* MnP-type MoAs: r2SCAN longest distance from As to its first shell of neighbours 2.977 Å
* Ga3Al2AsNP3 (C2221, orthorhombic), under biaxial strain of +1% in the (001) plane: r2SCAN longest distance from As to its first shell of neighbours 2.470 Å, strain normal to the (001) plane -0.949 %
* WMoP2As2 (Cm, monoclinic), under biaxial strain of +2.25% in the (010) plane: r2SCAN longest distance from As to its first shell of neighbours 2.695 Å, strain normal to the (010) plane -1.344 %
* In3As2Sb (Immm), +2% biaxial strain in the (001) plane: r2SCAN longest distance from As to its first shell of neighbours 2.991 Å, strain normal to the (001) plane -1.901 %
* InAuAs2 (C2/m), -1.6% biaxial strain in the (001) plane: r2SCAN longest distance from As to its first shell of neighbours 2.520 Å, strain normal to the (001) plane 2.058 %
* AsO2 (Pmna, orthorhombic), at a pressure of 3 GPa: r2SCAN+D3(BJ) longest distance from As to its first shell of neighbours 1.819 Å, change in volume -4.130 %
* GaAlPAs (Pmm2, orthorhombic), under biaxial strain of -3% in the (001) plane: PBEsol longest distance from As to its first shell of neighbours 2.417 Å, strain normal to the (001) plane 2.808 %
* Ga3AlN2As2 (Pm, monoclinic), under biaxial strain of +1% in the (001) plane: r2SCAN longest distance from As to its first shell of neighbours 2.449 Å, strain normal to the (001) plane -0.518 %
* InGaB4As6 (Cm), -1% uniaxial strain along [001]: HSE06 longest distance from As to its first shell of neighbours 2.158 Å, mean transverse strain 0.236 %
* anorpiment (As2S3) (P-1), at 1 GPa: r2SCAN+D3(BJ) longest distance from As to its first shell of neighbours 2.278 Å, change in volume -4.994 %
* ordered InAs0.375Sb0.625 (C222, orthorhombic), [100] axis strained uniaxially by -1.6%: r2SCAN longest distance from As to its first shell of neighbours 3.164 Å, mean transverse strain 0.415 %
* B4BiAsSb2 (Amm2, orthorhombic), under biaxial strain of +1.6% in the (001) plane: HSE06 longest distance from As to its first shell of neighbours 2.217 Å, strain normal to the (001) plane -0.945 %
* Ga2Al3BAs6 (Cm, monoclinic), under biaxial strain of +2.4% in the (010) plane: r2SCAN longest distance from As to its first shell of neighbours 2.603 Å, strain normal to the (010) plane -1.145 %
* Zr4Fe2Pt2SbAs3 (C2), -3% biaxial strain in the (100) plane: r2SCAN longest distance from As to its first shell of neighbours 3.170 Å, strain normal to the (100) plane 2.827 %
* Mg4SiGe3P2As6 (P1), -0.75% uniaxial strain along [001]: r2SCAN longest distance from As to its first shell of neighbours 2.627 Å, mean transverse strain 0.253 %
* AsCl5 (C2/m, monoclinic), at a pressure of 1 GPa: HSE06+D3 longest distance from As to its first shell of neighbours 2.255 Å, change in volume -8.695 %